Computed values

| crystal | space group | theory | result |
|---|---|---|---|
| Rb$_3$AcNp$_2$O$_9$ | P$\bar{3}$m1 | r2SCAN | nearest neighbours (Np–O) 2.01 Å; nearest neighbours (Ac–O) 2.47 Å; nearest neighbours (Rb–O) 3.08 Å |
| Ba$_2$CaSb$_2$ | Ibam | r²SCAN+rVV10 | nearest neighbours (Ca–Sb) 3.10 Å; nearest neighbours (Ba–Sb) 3.46 Å |
| WMnRu2 | Fm-3m | r2SCAN | nearest neighbours (Mn–Ru) 2.65 Å; nearest neighbours (W–Ru) 2.65 Å |
| Gd3Fe4CmO12 | Pm | r²SCAN+U | nearest neighbours (Fe–O) 2.01 Å; nearest neighbours (Gd–O) 2.28 Å; nearest neighbours (Cm–O) 2.32 Å |